## Al2Ba3Sb4 in C2/c, temperature: 300
DFT (r2SCAN) results
κph ∥ c (300 K, BTE, r2SCAN): 0.72 W/mK

## RaCu2O4 in Cmmm, temperature: 300
DFT (r2SCAN) results
κph ∥ c (300 K, BTE, r2SCAN): 4.87 W/mK